1. (101) surface of α-cristobalite SiO₂ with a single-silanol density of 4.9 nm⁻², N atom (in C16H42N4Zr; bonded to H, 2 C and Zr) of reacted Zr(NEt2)4 (turned into C16H42N4Zr (with H2 from the slab, on O)), surface concentration Γ = 0.61 nm⁻²: r2SCAN ΔSCF on r2SCAN+rVV10 geometries (remark: not checked against measurements; other products may be lower) core-level N 1s binding-energy shift (relative to N bonded to 2 C and Zr in gaseous Zr(NEt2)4) 3.14 eV, initial-state part of the N 1s shift (relative to N bonded to 2 C and Zr in gaseous Zr(NEt2)4) 3.18 eV, final-state (screening) part of the N 1s shift (relative to N bonded to 2 C and Zr in gaseous Zr(NEt2)4) -0.04 eV
2. monoclinic HfO₂, complex formed by interstitial N and interstitial N, charge 0, atom: N with 1 N at 1.14 Å and 5 Hf at 2.33 to 2.91 Å, part of the defect: r2SCAN ΔSCF (remark: such values missed their lab check) N 1s core-level binding energy shift relative to substitutional N on the O site in charge state -1 5.55 eV, initial-state N 1s binding-energy shift with respect to the N_O defect with charge -1 5.26 eV, final-state contribution to the N 1s core-level shift relative to N on the O site in charge state -1 0.29 eV
3. β-Si₃N₄(0001) (6.0 NH₂/nm², 6.0 NH/nm²), N atom (in C2H9N2Si; bonded to 2 C and Si) of the adsorbed product of the step N-SiH(NMe2)2* + NH3 → N-SiH(NH2)(NMe2)* + HNMe2 (earlier: SiH(NMe2)3 binds at N-H and loses NMe2 as HNMe2), surface concentration Γ = 0.67 nm⁻²: PBEsol ΔSCF on r2SCAN+rVV10 geometries (remark: not checked against measurements; the product may have lower forms) chemical shift ΔEb of the N 1s core level relative to N with 2 C and one Si as bonded neighbours in an isolated HSi(NMe2)3 molecule -1.17 eV
4. wurtzite GaN (P63mc), Mg on Ga's site next to interstitial H, charge 0, atom: N with 1 H at 1.03 Å, 3 Ga at 2.02 to 2.03 Å and 1 Mg at 2.16 Å, 1.0 Å from the defect: PBEsol ΔSCF on r2SCAN geometries (remark: such values missed their lab check) ΔEB(N 1s) relative to the perfect crystal 0.96 eV
5. Si(100)-(2×1), with one H on each dimer atom, N atom (in C10H24MoN3; bonded to C and Mo; one of 2 alike) of the adsorbed product of the step Si-H* + Mo(NtBu)2(NMe2)2 → Si-Mo(NtBu)2(NMe2)* + HNMe2, coverage 0.85 per nm²: r2SCAN ΔSCF on r2SCAN+rVV10 geometries (remark: not checked against measurements; the product may have lower forms) core-level N 1s binding-energy shift (relative to N bonded to C and Mo in gaseous Mo(NtBu)2(NMe2)2) -0.23 eV, initial-state part of the N 1s shift (relative to N bonded to C and Mo in gaseous Mo(NtBu)2(NMe2)2) 1.10 eV, final-state (screening) part of the N 1s shift (relative to N bonded to C and Mo in gaseous Mo(NtBu)2(NMe2)2) -1.33 eV
6. clean Ru(0001), N atom (in C2H6N; bonded to 2 C, and to 2 Ru of the surface) of reacted Sn(NMe2)4 (split into C6H18N3Sn (on Ru) and C2H6N (on Ru)), surface concentration Γ = 0.99 nm⁻²: r2SCAN ΔSCF on r2SCAN+rVV10 geometries (remark: not checked against measurements; other products may be lower) N 1s binding energy shift with respect to N bound to 2 C and one Sn in gas-phase TDMASn after adding the work function of the adsorbate-free surface 0.09 eV, initial-state contribution to the N 1s core-level shift relative to N bonded to 2 C and Sn in gas-phase Sn(NMe2)4, after adding the work function of the adsorbate-free surface 2.69 eV, final-state (screening) part of the N 1s shift (relative to N bonded to 2 C and Sn in gaseous Sn(NMe2)4, after adding the adsorbate-free surface's work function) -2.60 eV
7. sinoite (Si₂N₂O), oxygen divacancy, charge 0, atom: N with 3 Si at 1.74 to 1.76 Å, 2.6 Å from the defect: HSE06 ΔSCF on r2SCAN geometries (remark: such values missed their lab check) ΔEB(N 1s) relative to the perfect crystal -0.16 eV